Computed values

| Compound | Space group | Functional | Result |
|---|---|---|---|
| hexagonal SrCuSn | P63/mmc | HSE06 hybrid DFT | density of states within about 0.2 eV of the Fermi level 0.545 states/eV per atom; elastic constant C11 61.61 GPa; elastic constant C12 71.13 GPa; elastic constant C13 23.82 GPa; elastic constant C33 56.27 GPa; elastic constant C44 24.36 GPa |
| Zr8AgAuGa2 | P422 | MACE-MPA-0 (machine-learned potential) | energy of formation -0.31 eV/atom |